First-principles data

formula & symmetry & method & remark & formation energy referenced to the Pm-3n phases of Nb3Al and Nb3In [meV/atom] \\
\hline
Nb6AlIn & Pm-3 & r2SCAN & doubtful: the cell and its end members may not have kept one structure & 0.653 \\